First-principles data

According to HSE06, on the structure from r2SCAN+U, of the electrons alone, at long wavelengths, Mg₂CoO₄ (P4₁22) has a refractive index n of 2.131 and a Δn of 0.012.